Calculations on cubic Cu3 Ni1 [Pm-3m, no. 221] with SCAN yield a density of states within about 0.2 eV of the Fermi level of 0.510 states/eV per atom.
Calculations on tetragonal Au2 In1 Sb1 Sn2 [P-4m2, no. 115] with MACE-MPA-0 (machine-learned potential) yield an elastic constant C44 of 2.41 GPa.
Calculations on monoclinic C8 Si1 Sn1 [Cm, no. 8] with GFN1-xTB (tight binding) yield a lowest optical phonon at the zone centre (negative if imaginary) of 160.3 cm⁻¹.
With DFT (PBEsol), we obtain for FeSnF4 [Cmmm] (remark: doubtful: the gap is so narrow that the bands may be inverted) a mean electron mass of 0.68 electron masses.
With HSE06@PBE, we obtain for GeSi2O6 [C2] (-1% uniaxial strain along [001]) a calculated band gap of 6.48 eV.
With MACE-MPA-0+D3(BJ) (machine-learned potential), we obtain for SnS2 [Fd-3m] an energy of formation of -0.56 eV per atom. In experiments on SnS2 (P-3m1), the formation enthalpy is -167 kJ/mol (298 K).
With DFT (PBEsol), we obtain for orthorhombic Hf1 O6 Pb1 Sr1 Ti1 [Pmm2, no. 25] (-3.6% uniaxial strain along [100]) a hole mass (harmonic mean over directions) of 0.505 m_e, an energy relative to the unstrained cell of 12.38 meV/atom and a uniaxial stress, positive in tension of -8.194 GPa.
With DFT (PBEsol), we obtain for Fe4Co [Fmmm] (-1% biaxial strain in the (001) plane) a net moment of 2.24 μB per atom.
Calculations on orthorhombic Ba1 Hf1 O6 Sn1 Sr1 [Pmmm, no. 47] (+0.8% uniaxial strain along [010]) with DFT (PBE) yield a volume of 14.4 Å³ per atom.
With DFT (PBEsol), we obtain for orthorhombic Mg3 O4 Zn1 [Pmm2, no. 25] (+0.75% biaxial strain in the (010) plane) a lowest optical phonon at the zone centre (negative if imaginary) of 92.47 cm⁻¹, a mean electronic relative permittivity of 3.406 and a long-wavelength refractive index (mean over directions) of 1.845.
With DFT (PBE), we obtain for tetragonal Cd1 Pb1 Se2 [P4mm, no. 99] (at 2 GPa) a density of states within about 0.2 eV of the Fermi level of 0.179 states/eV per atom and a mean Fermi velocity of 4.821 10⁵ m/s.
With WC, we obtain for orthorhombic Hf1 Si6 Ta2 [C222, no. 21] (+2.4% biaxial strain in the (010) plane, other dimensions held) a calculated band gap of 0.00 eV.